Simulation summary

HSE06 ΔSCF on r2SCAN geometries predicts that an O atom (neighbours Ga at 1.84 Å (which has 4 O), In at 2.10 Å (5 O), In at 2.11 Å (5 O)) in amorphous indium gallium oxide with an atomic In:Ga ratio of 2:1 (no defects, quench #8) (remark: not checked against measurements; a learned potential made the glass) has an O 1s chemical shift in binding energy, referenced to the average of all O sites in the defect-free film of 0.06 eV.

HSE06 ΔSCF on r2SCAN geometries predicts that Sb_{Al} in rhombohedral lanthanum aluminium oxide (charge 0, atom: O with 1 Al at 1.88 Å, 1 Sb at 2.08 Å and 4 La at 2.50 to 3.02 Å, 2.1 Å from the defect) (remark: such values missed their lab check) has an O 1s binding energy shift with respect to the pristine bulk of 0.08 eV.